DFT results

| formula | space group | system | theory | remark | highest-frequency Γ mode without LO–TO splitting [1/cm] |
|---|---|---|---|---|---|
| Mg$_2$TiGeO$_6$ | C2/m | - | r2SCAN | without LO-TO splitting | 730 |
| D022 vanadium trialuminide | I4/mmm | +1% biaxial strain in the (110) plane, other dimensions held | LDA | without LO-TO splitting | 396 |
| LaCuTe | P4/nmm | - | PBEsol | without LO-TO splitting | 149 |
| Sn$_2$Ge$_5$C | Cmm2 | - | PBEsol | without LO-TO splitting | 485 |
| Bi$_2$OS$_2$ | P4/nmm | +4.5% shear strain between [001] and [100] | PET-OMat-S+D3(BJ) (machine-learned potential) | without LO-TO splitting | 471 |
| MgCd2HgSe4 | I-42m | +2.4% biaxial strain in the (001) plane | r2SCAN | without LO-TO splitting | 268 |
| NbMo$_2$C$_2$N | Amm2 | - | HSE06 | without LO-TO splitting | 652 |
| LaPdSi | P-6m2 | -1.2% uniaxial strain along [1-100] | r2SCAN | without LO-TO splitting | 306 |